{"formula": "AgNi2Te3", "sg": "P-3m1", "case": "neutral Ni_i center, supercell of 36 atoms", "xc": "TM", "mean density of states in a window of roughly ±0.4 eV centred on EF [states/eV per atom]": 0.401}
{"formula": "NiPt2HfSi4", "sg": "Pm", "case": "neutral Va_Pt center (10-fold site), supercell of 32 atoms", "xc": "HSE06 hybrid DFT", "mean density of states in a window of roughly ±0.4 eV centred on EF [states/eV per atom]": 0.282}
{"formula": "W4V9", "sg": "R-3m", "case": "neutral Va_W center (15-fold site), supercell of 52 atoms", "xc": "optPBE-vdW", "mean density of states in a window of roughly ±0.4 eV centred on EF [states/eV per atom]": 0.995}
{"formula": "TiZr4Hf2N7", "sg": "Cm", "xc": "vdW-DF-cx", "mean density of states in a window of roughly ±0.4 eV centred on EF [states/eV per atom]": 0.338}
{"formula": "IrFeLaSi2", "sg": "I-4m2", "xc": "TM", "mean density of states in a window of roughly ±0.4 eV centred on EF [states/eV per atom]": 0.535}
{"formula": "K2NbCl6", "sg": "P4/mnc", "xc": "DFT (PBEsol)", "mean density of states in a window of roughly ±0.4 eV centred on EF [states/eV per atom]": 0.768}
{"formula": "CuNi3S8", "sg": "R-3", "case": "neutral Va_S center (next to 3 Ni and 1 S), supercell of 24 atoms", "xc": "mBEEF", "mean density of states in a window of roughly ±0.4 eV centred on EF [states/eV per atom]": 0.562}
{"formula": "Al5InN3P3", "sg": "P3m1", "case": "Sb_P center (next to 3 Al and 1 In), substitution level 1/12", "xc": "optB88-vdW", "mean density of states in a window of roughly ±0.4 eV centred on EF [states/eV per atom]": 0.102}
{"formula": "W4CrNb5", "sg": "Cm", "xc": "DFT (PBEsol)", "mean density of states in a window of roughly ±0.4 eV centred on EF [states/eV per atom]": 0.699, "mixing enthalpy with respect to C2/m Cr3W2 and C2/m Nb3W2 [meV per atom]": 11.69}
{"formula": "La8AsTe4S3", "sg": "R-3m", "xc": "r2SCAN meta-GGA", "mean density of states in a window of roughly ±0.4 eV centred on EF [states/eV per atom]": 0.459}
{"formula": "Zr2V2CuAg3Ga8", "sg": "Fmm2", "xc": "HSE06 hybrid DFT", "remark": "doubtful: the cells may be in different spin or electronic states, so their differences needn't come from the stated change", "mean density of states in a window of roughly ±0.4 eV centred on EF [states/eV per atom]": 0.412, "mixing enthalpy with respect to P4mm ZrVCu2Ga4 and P4mm ZrVAg2Ga4 [meV per atom]": -0.363}
{"formula": "CuCo3La2As4", "sg": "P-4m2", "case": "Al_As center (site 2 of 3), 25% Al-doped", "xc": "r2SCAN meta-GGA", "mean density of states in a window of roughly ±0.4 eV centred on EF [states/eV per atom]": 0.571, "spin polarization around the Fermi energy [%]": -10.91, "total spin moment per cell [μB]": 1.401, "largest atomic spin magnetic moment [μB]": 1.674}
{"formula": "ZnPdRh2Sc4", "sg": "R-3m", "case": "neutral Va_Zn center, supercell of 32 atoms", "xc": "r2SCAN+SOC", "mean density of states in a window of roughly ±0.4 eV centred on EF [states/eV per atom]": 0.557}
{"formula": "Pt2TiTa2Se10", "sg": "Cm", "xc": "r2SCAN+D3(BJ)", "mean density of states in a window of roughly ±0.4 eV centred on EF [states/eV per atom]": 0.311}
{"formula": "Ni12CoRh3", "sg": "P4/mmm", "xc": "HSE06 hybrid DFT", "mean density of states in a window of roughly ±0.4 eV centred on EF [states/eV per atom]": 0.391, "spin polarization around the Fermi energy [%]": -51.84, "largest atomic spin magnetic moment [μB]": 2.278}
{"formula": "GaB3N2P2", "sg": "Cm", "case": "Si_Ga center (3-fold site), substitution level 1/4", "xc": "BEEF-vdW", "mean density of states in a window of roughly ±0.4 eV centred on EF [states/eV per atom]": 0.140}
{"formula": "B20 PtAl", "sg": "P213", "case": "Cr substituting for Al, 1 in 16", "xc": "r2SCAN meta-GGA", "mean density of states in a window of roughly ±0.4 eV centred on EF [states/eV per atom]": 0.257, "spin polarization around the Fermi energy [%]": 25.87, "total spin moment per cell [μB]": 2.933, "largest atomic spin magnetic moment [μB]": 3.281}
{"formula": "Ru3NbGe2", "sg": "P4/mmm", "xc": "DFT-LDA", "mean density of states in a window of roughly ±0.4 eV centred on EF [states/eV per atom]": 0.583}
{"formula": "Y5Sb3", "sg": "P6_3/mcm", "case": "As_Sb center, substitution level 1/12", "xc": "AM05", "mean density of states in a window of roughly ±0.4 eV centred on EF [states/eV per atom]": 0.789}
{"formula": "marcasite-type ruthenium dinitride", "case": "Cd_Ru center, substitution level 1/8", "xc": "r2SCAN meta-GGA", "mean density of states in a window of roughly ±0.4 eV centred on EF [states/eV per atom]": 0.344}
{"formula": "Sn2CuPd5", "sg": "Pbam", "xc": "vdW-DF3-opt2", "mean density of states in a window of roughly ±0.4 eV centred on EF [states/eV per atom]": 0.371}
{"formula": "HgCd5O6", "sg": "C2/m", "case": "Ga_Cd center (site 2 of 3), substitution level 1/15", "xc": "vdW-DF-C09", "mean density of states in a window of roughly ±0.4 eV centred on EF [states/eV per atom]": 0.038}
{"formula": "ZnAgAuPt", "sg": "P4mm", "case": "Ni_Pt center, substitution level 1/8", "xc": "HSE06 hybrid DFT", "mean density of states in a window of roughly ±0.4 eV centred on EF [states/eV per atom]": 0.244}
{"formula": "ordered MoVS2.5Te1.5", "sg": "P3m1", "xc": "r2SCAN meta-GGA", "mean density of states in a window of roughly ±0.4 eV centred on EF [states/eV per atom]": 0.314, "spin polarization around the Fermi energy [%]": -2.39, "largest atomic spin magnetic moment [μB]": 1.149}